r2SCAN gives an O atom (neighbours Ga at 1.86 Å (which has 3 O), Zn at 1.93 Å (4 O), In at 2.15 Å (5 O); 2.1 Å from the defect) at an O vacancy (charge 0; the missing O was bonded to 3 Ga; nearest metals Ga at 1.7 Å, Ga at 1.9 Å, Ga at 2.4 Å, Ga at 2.8 Å and Zn at 3.3 Å) in InGaZnO$_4$ (amorphous, quench rate = 3 K/ps) (remark: not checked against measurements; a learned potential made the glass; with the core hole its sign may differ) a ΔE$_B$(O 1s, initial state) with respect to the pristine-film O average of -0.24 eV and an initial-state O 1s core-level shift (CLS) from the same atom's binding energy in the pristine structure of -0.42 eV.